{"formula": "CuTaVO6", "sg": "P-1", "case": "P-1 order with 67% unlike pairs", "xc": "PET-OMat-S (machine-learned potential)", "remark": "not the ground state", "Hill shear modulus [GPa]": 49.47, "VRH Young's modulus [GPa]": 126.1, "highest Gamma-point phonon wavenumber of the calculated cell [cm-1]": 852.9, "relative energy vs. P1 ordering [meV per atom]": -5.604, "isotropic Poisson ratio (VRH)": 0.274, "polycrystalline longitudinal elastic wave velocity v_l [km/s]": 5.157}
{"formula": "ScSi2", "sg": "Cmcm", "xc": "PET-MAD-S 1.6 (machine-learned potential)", "Hill shear modulus [GPa]": 79.66, "VRH Young's modulus [GPa]": 184.0, "isotropic Poisson ratio (VRH)": 0.155, "polycrystalline longitudinal elastic wave velocity v_l [km/s]": 7.694, "aggregate shear-wave velocity V_S [km/s]": 4.917, "Debye temperature Θ_D from the average sound velocity [K]": 625.8}